With r2SCAN+rVV10, we obtain for C₁₀H₉ClCuN₂O₅ (C2/m) a volume of 9.9 Å³/atom.
Calculations on Ba8Pt4Sc3O18 (Pm-3m) with r²SCAN yield a volume of 16.6 Å³/atom.
With r2SCAN+rVV10, we obtain for Rb2UPo3 (C2/m) a volume of 42.8 Å³/atom.
Calculations on Pt₄BiTe₈ (R-3m) with r2SCAN+rVV10 yield a volume of 30.0 Å³/atom.
Calculations on SrGe₂O₅ (P-1) with r²SCAN yield a volume of 12.0 Å³/atom.
Calculations on ordered LaNiSb₀.₅As₀.₅ (P-6m2) with r²SCAN yield a volume of 22.2 Å³/atom.
Calculations on Zn₂Ca₂Sr (P4/mbm) with r²SCAN yield a volume of 30.5 Å³/atom.
With r²SCAN, we obtain for Zn₄Pt₄La₃ (Immm) a volume of 20.4 Å³/atom.
With r²SCAN, we obtain for OsMg₂Li₃O₆ (C2/m) a volume of 9.2 Å³/atom.
With r²SCAN, we obtain for AgIr₅Sc₆ (Immm) a volume of 17.0 Å³/atom.
With r2SCAN+rVV10, we obtain for IrI₄ (C2/m) a volume of 43.8 Å³/atom.
With r2SCAN+rVV10, we obtain for PuPa₂Rb₂Se₆ (C2/m) a volume of 34.2 Å³/atom.
With r2SCAN+rVV10, we obtain for BiSrKCl₆ (P-31c) a volume of 32.6 Å³/atom.
With r2SCAN+rVV10, we obtain for BaAgAuSiTe4 (C2) a volume of 32.0 Å³/atom.
With r²SCAN, we obtain for MgNa₂GeCl₆ (R3) a volume of 23.8 Å³/atom.
Calculations on Ca3InN3 (P63/m) with r²SCAN yield a volume of 17.2 Å³/atom.
With r2SCAN+rVV10, we obtain for Ca5Y3Se8 (R-3m) a volume of 24.7 Å³/atom.
Calculations on In₂PtRhMg₄ (P-6m2) with r²SCAN yield a volume of 19.4 Å³/atom.
Calculations on Th₂CuAcN₄ (Cmcm) with r²SCAN yield a volume of 16.5 Å³/atom.
With r2SCAN+rVV10, we obtain for RuTlNa₂Cl₈ (P2/m) a volume of 24.1 Å³/atom.
Calculations on C₁₁H₁₈Cl₂N₄OPdS (P-1) with r2SCAN+rVV10 yield a volume of 10.5 Å³/atom.
Calculations on HfNi6Ga (P4/mmm) with r²SCAN yield a volume of 11.8 Å³/atom.
With r²SCAN, we obtain for Ru₂LaGeC (Cmcm) a volume of 16.6 Å³/atom.
Calculations on LaFe8Si5 (I4/mcm) with r²SCAN yield a volume of 13.4 Å³/atom.